Calculated properties

rhombohedral Al4Ga3As7 (space group R3m, no. 160), ordered R3m structure with 43% unlike-atom pairs; PET-OMat-S (machine-learned potential); energy relative to the R3m ordering with 14% unlike pairs 0.127 meV/atom
rhombohedral Al3P3N8 (space group R-3m, no. 166); PET-OMAD-S (machine-learned potential); formation energy per atom -0.8 eV per atom
stishovite (silica) (space group P42/mnm, no. 136); WC; formation energy per atom -2.8 eV per atom; vs experiment: formation enthalpy -874.4 kJ/mol (stishovite, 298 K)
trigonal MgZn2O3 (space group P3m1, no. 156), external pressure of 12 GPa; rev-vdW-DF2; effective mass of electrons 0.23 m0